First-principles data

Sn substituting for Mo in CrMoN2 (P63/mmc) (1 in 8) was studied in DFT (LDA) (remark: doubtful: it includes the strain energy of another functional's geometry), where its substitution energy equals 4.89 eV. Within PET-OMat-S+D3(BJ) (machine-learned potential), neutral V_Se in hexagonal Ga2SeS (P6_3mc) (-1.5% biaxial (0001) strain, 32-atom supercell, elemental reference states) is found to have a formation energy of 2.39 eV. Within DFT-PBEsol, a neutral Au vacancy (next to 6 Ag and 6 Au) in Ag3Au5 (I4/mmm) (32-atom cell) is found to have a density of states within about 0.4 eV of the Fermi energy of 0.268 states/eV per atom. Within DFT-r2SCAN, neutral V_Hf (site 2 of 2) in orthorhombic Hf3ZrO8 (Amm2) (24-atom supercell) is found to have a net spin magnetisation per cell of 4 Bohr magnetons and a largest local magnetic moment (spin contribution) of 0.729 Bohr magnetons. monoclinic Al12As9Sb2P (Pm) was studied in PET-MAD-S 1.6 (machine-learned potential), where its mean atomic volume equals 23.7 Å^3/atom. Within DFT-PBEsol, O_F in trigonal potassium hexafluoroplatinate (P-3m1) (5.56% O-doped) is found to have a change in average atomic volume of 0.469 %. Within DFT-HSE06, rhombohedral SnBiSbTe4 (R3m) is found to have a calculated direct band gap of 0.494 eV. Within vdW-DF2, a sheet of r-BN (R3m) (3 layers) is found to have a hole eff. mass (directional harmonic avg.) of 1.085 m₀. Mn2InB2 (Cmmm) was studied in DFT-PBEsol, where its mean atomic volume equals 10.2 Å^3/atom. Within DFT-PBEsol, the (110) surface of VAuZn2 (P4/mmm) (5.8 Å film) is found to have a surface formation energy of 1.52 J m-2. Within DFT-PBEsol, the (001) surface of MoCrSiGe (P21) (4.8 Å film) is found to have a density of states within about 0.2 eV of the Fermi energy of 0.718 states/eV per atom, a degree of spin polarisation around E_F of 39.74 % and a largest local magnetic moment (spin contribution) of 1.814 Bohr magnetons. Within DFT-PBEsol, the (100) face of tetragonal LiMnAs (P4/nmm) (5.7 Å thick film) (remark: not the ground state) is found to have a surface formation energy of 0.83 J m-2. The (001) face of orthorhombic iron ditelluride (9.6 Å thick film) was studied in DFT-PBEsol (remark: doubtful), where its average nearest-neighbor distance equals 2.431 Å, its separation of the film's two opposite outermost atomic planes equals 7.737 Å and its shortest interatomic distance equals 2.373 Å. Neutral V_Te (site 1 of 3) in monoclinic Cd2Zn4S3Te3 (Cm) (36-atom supercell) was studied in DFT-PBE, where its calculated widest band gap in the vicinity of the Fermi level equals 1.071 eV and its calculated occupied-unoccupied gap equals 1.071 eV. Within LAK, neutral As_P in tetragonal Ga3As2P (I-4m2) (30-atom supercell) is found to have a calculated widest band gap in the vicinity of the Fermi level of 1.847 eV and a calculated occupied-unoccupied gap of 1.847 eV. S substituting for C in Si3C (R-3m) (1 in 8) was studied in AM05 (remark: doubtful: it includes the strain energy of another functional's geometry), where its substitution energy equals -0.61 eV.